Computed values

Task: estimate the r2SCAN meta-GGA result for LaCe2Sn3Bi6 (C2/m) (+1% uniaxial strain along [010]).
Answer: N(E) within ~0.4 eV of EF 1.360 states/eV per atom, E_strained − E_unstrained 0.420 meV/atom and σ_uniaxial (tensile > 0) 0.454 GPa

Task: estimate the HSE06+D3(BJ) result for C14H18Br2N2Pd (P-1) (at 6 GPa).
Answer: computed Eg (direct) 3.957 eV

Q: What does AM05 give for Ti6N6TeS2 (P-31m)?
A: The N(E) within ~0.4 eV of EF is 0.186 states/eV per atom.

Q: What does r2SCAN meta-GGA give for double perovskite Ba2MgUO6 (+1% biaxial strain in the (111) plane)?
A: The lattice parameter a is 8.429 angstrom, the density is 7.022 g/cm^3, the ⟨dNN⟩ is 2.265 angstrom, the shortest Ba–neighbor distance in the first coordination shell is 2.956 angstrom, the maximum first-shell Ba–neighbour separation r_max is 2.996 angstrom and the out-of-plane strain normal to (111) is -0.645 %.
Experiment gives unstrained Ba2MgUO6 (Fm-3m) a = 8.379 Å.

Q: What does HSE06 hybrid DFT give for VMo8 (I4/mmm)?
A: The N(E) within ~0.2 eV of EF is 0.419 states/eV per atom.

Task: estimate the PET-OMAD-S (machine-learned potential) result for Mg3Al2S6 (R3).
Answer: Hill shear modulus 17.87 GPa, Hill Young's modulus EH 46.41 GPa, single-crystal elastic constant C11 58.83 GPa, single-crystal elastic constant C12 24.93 GPa, single-crystal elastic constant C13 26.44 GPa and single-crystal elastic constant C33 74.21 GPa

Q: What does DFT (PBEsol) give for MgGeTeO6 (P312) (on the lattice of CdGeTeO6)?
A: The single-crystal elastic constant C33 is 96.84 GPa, the single-crystal elastic constant C44 is 23.37 GPa, the ν_VRH is 0.258, the polycrystalline P-wave velocity is 5.297 km/s, the isotropic aggregate VS is 3.026 km/s and the ΘD (elastic) is 436.9 K.

Q: What does DFT (PBEsol) give for LuV4Cu3O12 (Im-3) (remark: doubtful)?
A: The formation energy per atom is -2.08 eV per atom.

Task: estimate the WC result for Zn2HgSe2Te (Cm).
Answer: conduction-band effective mass 0.05 m₀

Q: What does PET-OMat-S (machine-learned potential) give for HgMgSeTe (P-4m2)?
A: The formation energy per atom is -0.60 eV per atom.

Task: estimate the PBE0 result for Mg2LiAlSe4 (I-42m).
Answer: computed Eg (direct) 4.511 eV

Q: What does DFT-LDA give for Bi4As2Se3 (P-3m1)?
A: The computed energy gap is 0.27 eV.

Task: estimate the PBEsol+DMFT result for Ba2CuBr6 (I4/mmm).
Answer: long-time d-shell moment in the paramagnet (maximum over sites) 0.039 Bohr magnetons, largest unscreened (instantaneous) d-shell local moment 0.362 Bohr magnetons and effective mass enhancement 1.009

Task: estimate the evGW0@r²SCAN result for AgHgPS2O2 (C2).
Answer: computed Eg (direct) 3.649 eV

Q: What does mBEEF give for Hf2TaV3C4 (P-3m1) (on the lattice of Ti2TaV3C4)?
A: The N(E) within ~0.2 eV of EF is 0.404 states/eV per atom, the spin polarization near the Fermi level is 22.95 % and the maximum site-projected spin moment is 1.165 Bohr magnetons.

Q: What does r2SCAN meta-GGA give for Y2Pt10In3Ga (Amm2)?
A: The formation energy per atom is -0.79 eV per atom.